monoclinic ZrO₂, Cl on the O site (Cl_{O}), charge 0, spin 1/2, on the O site with 3 Zr at a mean 2.09 Å, about C1 symmetry, nucleus: Zr with 7 O at 2.06 to 2.28 Å, 3.12 Å from the atom with the most spin by DFT-HSE06 (remark: hardly checked against measurements for such a metal; the orbital term is left out, and may be large; the isotropic part lacks core polarization) → b(⁹¹Zr) (axial hf coupling, A∥ = a + 2b) -6.57 MHz